Simulation summary

O on N's site in a stack of monoclinic HfO2(010) between TiN(001) electrodes with 3.7 more O per nm², 4.2 Å deep in the electrode from interface 1, site with 6 Ti nearest neighbours, areal density 9.4×10¹³ cm⁻²; LAK (remark: one site in one model; only its sign was checked against measurements); shift of the metal/oxide barrier for electrons (positive toward higher effective work function): 0.04 eV